First-principles data

| formula | system | functional | remark | result |
|---|---|---|---|---|
| α-cristobalite SiO₂(101) at a single-silanol coverage of 4.9 groups/nm² | etch step (*O)2Si(OH)2 + HF(g) → (*O)SiF(OH)2 + *OH (HF breaking the Si-O back bond; once the site has reacted with 1 H2O), simulation cell of 1.63 nm² | HSE06-D3(BJ)//r2SCAN+rVV10 with a ωB97M-V cluster correction | not checked against measurements | adsorption energy E_ads before reaction (negative = exothermic) -0.60 eV; ΔE (separated reactants → product) -0.40 eV |
| amorphous InGaZnO4 of low density (4.75 g/cm³) | O atom (neighbours Zn at 1.90 Å (which has 4 O), In at 2.07 Å (4 O), In at 2.08 Å (5 O); 2.93 Å from the defect) at interstitial H (charge -1; as H on metal; nearest metals In at 1.8 Å, Ga at 3.0 Å, Ga at 3.0 Å, In at 3.0 Å and Zn at 3.1 Å) | DFT (r2SCAN) | not checked against measurements; a learned potential made the glass; usually not the lowest form at this charge; without the cell's charged background, about 0.2 eV higher per unit of positive charge; with the core hole its sign may differ | initial-state contribution to the O 1s binding energy shift from the average over O atoms in the defect-free film -0.47 eV; change in the atom's initial-state O 1s binding energy on introducing the defect -0.69 eV |